DFT results

## (210)-oriented ZnY2 surface [Pnma, orthorhombic]
r²SCAN results
surface energy: 1.19 J/m2

## SnYGe [Cmcm, orthorhombic]
r²SCAN results
bulk modulus: 71 GPa

## TaSr2O4 [I4/mmm, tetragonal]
r2SCAN+rVV10 results
surface energy of the lowest termination of the easiest face: 0.53 J/m²

## Pd8AsS7 [P1, triclinic]
r²SCAN results
bulk modulus: 118 GPa

## Ti2Pb3O7 [Pmm2, orthorhombic]
r2SCAN+rVV10 results
formation energy: -2.37 eV/atom

## GaY3O6 [Cmc2_1, orthorhombic]
HSE results
volume: 13.2 Å³/atom

## Rh2Mg5Ca4O4 [I4/mmm, tetragonal]
r2SCAN+rVV10 results
calculated band gap: 0.00 eV

## B5C2N5 [Pmma, orthorhombic]
r²SCAN results
density: 2.16 g/cm³
energy above competing phases: 62 meV/atom
cohesive energy: 6.93 eV/atom

## VNbSn2B4O6N4 [P312, trigonal]
r²SCAN results
largest atomic moment: 1.35 μB
magnetisation: 0.00 T
lead of parallel spins over the best other order: -7 meV per magnetic atom

## Y8Al15TcN24 [P1]
r2SCANh results
formation energy: -1.55 eV/atom

## Au3Zr6C4 [R-3m, rhombohedral]
GGA-PBEsol results
formation energy: -0.78 eV/atom

## Ag3Mg3La2CaAs6 [P31m, trigonal], neutral La monovacancy
r²SCAN results
change of the net moment by a vacancy: 0.00 μB

## CrVN2 [P-6m2]
r²SCAN results
density: 6.43 g/cm³
energy above competing phases: 187 meV/atom
cohesive energy: 5.36 eV/atom
states at Fermi level: 0.32 per eV per atom

## Cs2Mg2RhSb3O12 [P-1]
r²SCAN results
density: 5.08 g/cm³
energy above competing phases: -10 meV/atom
cohesive energy: 4.47 eV/atom

## ZnPb15S32 [C2, monoclinic]
HSE results
calculated band gap: 0.88 eV

## niobium indium carbide (Nb2InC) [R-3m, rhombohedral], (0001) facet
r²SCAN results
adsorption energy of whole H2O in r2SCAN: -0.30 eV

## Ba3MgO4 [R-3c]
r²SCAN results
volume: 18.9 Å³/atom

## Li2Nb3O6H [P-6m2]
r²SCAN results
net magnetic moment: 0.00 μB/atom

## PbRb2Se3 [C2/m, monoclinic]
r2SCAN+rVV10 results
density: 4.62 g/cm³
cohesive energy: 3.03 eV/atom

## ordered Zr0.8Ti0.2C [R-3m, rhombohedral]
r2SCAN, for its lowest face results
surface energy: 1.67 J/m²
work function: 4.12 eV

## Ac6AsS5 [P-3m1, trigonal]
r²SCAN results
density: 7.57 g/cm³
energy above competing phases: 6 meV/atom
cohesive energy: 5.45 eV/atom
states at Fermi level: 0.44 per eV per atom

## (201)-oriented TaCuAg2Te4 surface [P-42m, tetragonal]
r²SCAN results
remark: may be polar
surface energy: 0.48 J/m2

## KCsO [P2_13, cubic]
r2SCAN+rVV10 results
mean surface energy of the equilibrium shape: 0.30 J/m²
flatness of the equilibrium shape: 1
elongation of the equilibrium shape: 1
sphericity of the equilibrium shape: 0.93
formation energy of a 5 nm particle: -1.097 eV per atom

## NaPtGa2 [P-3m1]
r2SCAN+rVV10 results
density: 8.27 g/cm³
energy above competing phases: 14 meV/atom
cohesive energy: 3.82 eV/atom
states at Fermi level: 0.27 per eV per atom

## Mo6Mg3Rb2O16 [P-3m1, trigonal]
HSE results
calculated least direct gap: 2.83 eV

## Si39C41 [I-4]
r²SCAN results
volume: 10.2 Å³/atom

## Zr2TeI2 [R-3m, rhombohedral]
optB86b-vdW results
net magnetic moment: 0.00 μB/atom

## OsY2O6 [P4_2/mnm, tetragonal]
r²SCAN results
volume: 13.5 Å³/atom

## VCrO3 [R-3, rhombohedral]
r2SCAN+U results
formation energy: -2.44 eV/atom

## Zn2KCsO3 [Cm, monoclinic]
HSE results
volume: 17.3 Å³/atom

## In15MnTe7Se16Br [Cm, monoclinic]
r2SCAN+rVV10 results
density: 4.92 g/cm³
energy above competing phases: 29 meV/atom
cohesive energy: 3.23 eV/atom

## AlNiTa [Cmcm, orthorhombic]
r²SCAN results
shear modulus: 126 GPa
Young's modulus: 313 GPa